- O4TaV (Cmmm), external pressure of 15 GPa: DFT-PBEsol DOS within ~0.2 eV of EF 0.549 states/eV per atom, spin polarisation in the vicinity of the Fermi level 85.98 %
- Ge2O6TiZr (I4mm): MACE-MPA-0 (machine-learned potential) average volume per atom 14.2 Å³ per atom
- Ag3CuIn2Sn2 (Pm), +2.4% equibiaxial strain in (100), other strain components zero: PET-OMat-S (machine-learned potential) ΔE vs. the undeformed cell 8.036 meV/atom, avg. in-plane stress (+ = tension) 2.337 GPa
- MnRbTe2 (I-4m2), (001) plane strained biaxially by +3%: PET-OMat-S (machine-learned potential) average volume per atom 35.7 Å³ per atom
- IrMnS4 (P2_1/c): WC (remark: doubtful: it includes the strain energy of another functional's geometry) ΔEf -0.65 eV atom⁻¹
- C3Nb3SiTa (P3m1): DFT-PBEsol DOS within ~0.4 eV of EF 0.434 states/eV per atom
- Ni2GeSi (Pmn21), +3% biaxial strain in the (001) plane: DFT-PBEsol DOS within ~0.2 eV of EF 0.273 states/eV per atom, avg. in-plane stress (+ = tension) 6.352 GPa
- Ag2BaS2 (P-3m1): DFT-PBEsol computed smallest direct gap 0.798 eV
- Y2Sc3N5 (C2/m), +1.5% biaxial strain in the (001) plane: DFT-PBE (remark: doubtful: so small a gap may close between the k-points) computed E_gap 0.02 eV
- MgO: DFT-PBE hole effective mass (harmonic mean over directions) 0.860 m_0
- CoNi3Si4Ti4 (Pm): MS2 DOS within ~0.4 eV of EF 0.545 states/eV per atom
- HgPbSSe (R3m): PET-OMat-S (machine-learned potential) (remark: without LO-TO splitting) highest-frequency Γ mode without LO–TO splitting 169 1/cm
- Hf6N8TaZr (Fmm2), (100) plane strained biaxially by +1%: MACE-MPA-0 (machine-learned potential) ΔE vs. the undeformed cell 3.887 meV/atom, avg. in-plane stress (+ = tension) 5.280 GPa
- Eu4Rh7Pb6 (Im-3m): PBE+U net magnetization 1.66 μB per atom
- ordered Ru2Ge0.5Si0.5 (P-6m2): r2SCAN+rVV10 computed E_gap 0.00 eV
- Ag2MnS4Sn (I-42m): DFT-PBEsol net magnetization 0.62 μB per atom